Simulation summary

Crystal & Symmetry & Method & Result \\
\hline
rhombohedral cesium rubidium manganese chloride (Cs2RbMn3Cl9) & R-3m & r2SCAN+U+rVV10 & ⟨V_Bader⟩(Cs) 35.7 Å³; ⟨V_Bader⟩(Rb) 29.1 Å³; ⟨V_Bader⟩(Mn) 10.9 Å³; ⟨V_Bader⟩(Cl) 30.0 Å³ \\
hexagonal yttrium lead hydride (YPbH) & P-6m2 & DFT (r2SCAN) & ⟨V_Bader⟩(Y) 16.2 Å³; ⟨V_Bader⟩(Pb) 36.0 Å³; ⟨V_Bader⟩(H) 8.4 Å³ \\
rock-salt RbF & - & DFT (r2SCAN) & ⟨V_Bader⟩(Rb) 26.4 Å³; ⟨V_Bader⟩(F) 18.3 Å³ \\
tetragonal scandium copper germanide (ScCu2Ge2) & P4/nmm & DFT (r2SCAN) & ⟨V_Bader⟩(Sc) 12.1 Å³; ⟨V_Bader⟩(Cu) 14.5 Å³; ⟨V_Bader⟩(Ge) 18.9 Å³ \\
triclinic C22H30CdCl2N10O6S2 & P-1 & r2SCAN+rVV10 & ⟨V_Bader⟩(Cd) 15.6 Å³; ⟨V_Bader⟩(C) 9.6 Å³; ⟨V_Bader⟩(O) 16.7 Å³; ⟨V_Bader⟩(N) 12.0 Å³; ⟨V_Bader⟩(H) 5.7 Å³; ⟨V_Bader⟩(S) 27.6 Å³ \\
trigonal cesium thallium vanadium oxide (Cs3TlV2O8) & P-3m1 & DFT (r2SCAN) & ⟨V_Bader⟩(Cs) 33.4 Å³; ⟨V_Bader⟩(Tl) 15.3 Å³; ⟨V_Bader⟩(V) 7.4 Å³; ⟨V_Bader⟩(O) 16.7 Å³ \\
B2 HfRu & Pm-3m & DFT (r2SCAN) & ⟨V_Bader⟩(Hf) 12.8 Å³; ⟨V_Bader⟩(Ru) 20.9 Å³ \\
tetragonal MgLaGeF & P4/nmm & DFT (r2SCAN) & ⟨V_Bader⟩(La) 21.4 Å³; ⟨V_Bader⟩(Mg) 6.7 Å³; ⟨V_Bader⟩(Ge) 39.2 Å³; ⟨V_Bader⟩(F) 13.2 Å³ \\
tetragonal intermetallic SrMg2Zn4 & I4/mmm & DFT (r2SCAN) & ⟨V_Bader⟩(Sr) 19.0 Å³; ⟨V_Bader⟩(Mg) 7.3 Å³; ⟨V_Bader⟩(Zn) 26.4 Å³ \\
TaOsTe4 & Pmn21 & r2SCAN+rVV10 & ⟨V_Bader⟩(Os) 18.6 Å³; ⟨V_Bader⟩(Ta) 14.6 Å³; ⟨V_Bader⟩(Te) 30.9 Å³ \\
monoclinic lanthanum tungsten oxide (La2W3O12) & C2/c & DFT (r2SCAN) & ⟨V_Bader⟩(La) 18.2 Å³; ⟨V_Bader⟩(W) 10.2 Å³; ⟨V_Bader⟩(O) 15.6 Å³ \\
orthorhombic intermetallic Rh4CuGa3 & Pmmm & DFT (r2SCAN) & ⟨V_Bader⟩(Rh) 16.0 Å³; ⟨V_Bader⟩(Cu) 10.7 Å³; ⟨V_Bader⟩(Ga) 10.6 Å³ \\
tetragonal intermetallic Cr4GaAl & P4/mmm & DFT (r2SCAN) & ⟨V_Bader⟩(Cr) 13.3 Å³; ⟨V_Bader⟩(Ga) 15.5 Å³; ⟨V_Bader⟩(Al) 11.9 Å³ \\
hexagonal intermetallic DyAgPb & P6_3mc & DFT (r2SCAN) & ⟨V_Bader⟩(Dy) 18.8 Å³; ⟨V_Bader⟩(Ag) 23.7 Å³; ⟨V_Bader⟩(Pb) 31.2 Å³ \\
monoclinic lanthanum copper germanide (La2CuGe2) & C2/m & DFT (r2SCAN) & ⟨V_Bader⟩(La) 24.3 Å³; ⟨V_Bader⟩(Cu) 18.4 Å³; ⟨V_Bader⟩(Ge) 26.2 Å³ \\
orthorhombic Ba3P3I2 & Pnma & r2SCAN+rVV10 & ⟨V_Bader⟩(Ba) 28.0 Å³; ⟨V_Bader⟩(P) 31.6 Å³; ⟨V_Bader⟩(I) 49.5 Å³ \\
La4GaC & Cmc21 & DFT (r2SCAN) & ⟨V_Bader⟩(La) 28.7 Å³; ⟨V_Bader⟩(Ga) 38.3 Å³; ⟨V_Bader⟩(C) 18.0 Å³ \\
monoclinic silver manganese oxide (Ag3MnO4) & C2/c & r2SCAN+U & ⟨V_Bader⟩(Ag) 18.2 Å³; ⟨V_Bader⟩(Mn) 7.7 Å³; ⟨V_Bader⟩(O) 13.0 Å³ \\
C8H9N3S & P21 & r2SCAN+rVV10 & ⟨V_Bader⟩(C) 9.7 Å³; ⟨V_Bader⟩(H) 5.5 Å³; ⟨V_Bader⟩(N) 13.5 Å³; ⟨V_Bader⟩(S) 24.9 Å³ \\
orthorhombic intermetallic Cu5ZnGaAl2 & Cmc2_1 & DFT (r2SCAN) & ⟨V_Bader⟩(Cu) 14.8 Å³; ⟨V_Bader⟩(Zn) 13.3 Å³; ⟨V_Bader⟩(Ga) 15.5 Å³; ⟨V_Bader⟩(Al) 9.1 Å³ \\
orthorhombic Ce5ON4 & Immm & DFT (r2SCAN) & ⟨V_Bader⟩(Ce) 18.5 Å³; ⟨V_Bader⟩(O) 12.9 Å³; ⟨V_Bader⟩(N) 14.6 Å³ \\
cubic intermetallic BaCoGa3 & Pm-3m & DFT (r2SCAN) & ⟨V_Bader⟩(Ba) 25.6 Å³; ⟨V_Bader⟩(Co) 15.0 Å³; ⟨V_Bader⟩(Ga) 20.6 Å³ \\
tetragonal intermetallic BaCuAg & I-4m2 & DFT (r2SCAN) & ⟨V_Bader⟩(Ba) 28.8 Å³; ⟨V_Bader⟩(Cu) 23.9 Å³; ⟨V_Bader⟩(Ag) 29.4 Å³ \\
TlU2Se6 & Immm & r2SCAN+rVV10 & ⟨V_Bader⟩(Tl) 30.7 Å³; ⟨V_Bader⟩(U) 19.8 Å³; ⟨V_Bader⟩(Se) 28.7 Å³ \\
monoclinic tantalum iodide (TaI4) & C2/m & r2SCAN+rVV10 & ⟨V_Bader⟩(Ta) 15.2 Å³; ⟨V_Bader⟩(I) 41.4 Å³ \\
tetragonal intermetallic Ca2Ni4InSn3 & P-4m2 & DFT (r2SCAN) & ⟨V_Bader⟩(Ca) 14.4 Å³; ⟨V_Bader⟩(Ni) 17.9 Å³; ⟨V_Bader⟩(In) 22.1 Å³; ⟨V_Bader⟩(Sn) 24.8 Å³ \\
orthorhombic strontium rhodium germanide (SrRh2Ge) & Cmcm & DFT (r2SCAN) & ⟨V_Bader⟩(Sr) 17.7 Å³; ⟨V_Bader⟩(Rh) 22.4 Å³; ⟨V_Bader⟩(Ge) 16.7 Å³ \\
monoclinic potassium sodium thallium chloride (K3NaTl2Cl6) & C2/m & r2SCAN+rVV10 & ⟨V_Bader⟩(K) 21.1 Å³; ⟨V_Bader⟩(Na) 10.2 Å³; ⟨V_Bader⟩(Tl) 31.8 Å³; ⟨V_Bader⟩(Cl) 36.3 Å³ \\
tetragonal yttrium gold aluminum germanide (Y2Au3Al4Ge) & P-4m2 & DFT (r2SCAN) & ⟨V_Bader⟩(Y) 16.6 Å³; ⟨V_Bader⟩(Au) 34.0 Å³; ⟨V_Bader⟩(Al) 8.4 Å³; ⟨V_Bader⟩(Ge) 25.0 Å³ \\
cubic francium potassium rhodium fluoride (Fr2KRhF6) & Fm-3m & DFT (r2SCAN) & ⟨V_Bader⟩(Fr) 36.9 Å³; ⟨V_Bader⟩(K) 18.0 Å³; ⟨V_Bader⟩(Rh) 11.7 Å³; ⟨V_Bader⟩(F) 14.7 Å³ \\
orthorhombic Sr5Ge2P6 & Pbam & r2SCAN+rVV10 & ⟨V_Bader⟩(Sr) 19.2 Å³; ⟨V_Bader⟩(Ge) 18.2 Å³; ⟨V_Bader⟩(P) 32.8 Å³ \\
tetragonal nickel tin silicide (Ni6SnSi) & P4/mmm & DFT (r2SCAN) & ⟨V_Bader⟩(Ni) 11.1 Å³; ⟨V_Bader⟩(Sn) 14.5 Å³; ⟨V_Bader⟩(Si) 10.9 Å³ \\